Calculations on an O atom (bonded to 1 In, 1 Ga and 1 Zn; 3.18 Å from the defect) at interstitial H (charge -1; as H on metal; nearest metals In at 1.7 Å, Zn at 2.8 Å, Ga at 3.6 Å and Ga at 3.8 Å) in amorphous InGaZnO4 of low density (4.75 g/cm³) with DFT (r2SCAN) (remark: not checked against measurements; a learned potential made the glass; usually not the lowest form at this charge; without the cell's charged background, about 0.2 eV higher per unit of positive charge; with the core hole its sign may differ) yield an initial-state chemical shift of the O 1s binding energy from its mean in the defect-free film of -0.19 eV and an O 1s binding energy shift in the initial-state approximation, relative to the same atom without the defect of -0.19 eV.